{"formula": "TaVN", "sg": "P3̄m1, No. 164", "case": "constrained to the TaNbN lattice", "xc": "LAK", "electronic density of states near the Fermi level (within about 0.2 eV) [states/eV per atom]": 0.728}
{"formula": "Pt₂NiCuAl₂", "sg": "R3m, No. 160", "xc": "r2SCAN", "electronic density of states near the Fermi level (within about 0.2 eV) [states/eV per atom]": 0.466}
{"formula": "Hf₂Nb₂Al₃", "sg": "P6/mmm, No. 191", "case": "constrained to the Hf₂Zr₂Al₃ lattice", "xc": "SCAN", "electronic density of states near the Fermi level (within about 0.2 eV) [states/eV per atom]": 0.728}
{"formula": "MgNiCuSn", "sg": "F4̄3m, No. 216", "xc": "rev-vdW-DF2", "electronic density of states near the Fermi level (within about 0.2 eV) [states/eV per atom]": 0.297, "mean Fermi velocity ⟨vF⟩ [10⁵ m/s]": 9.051}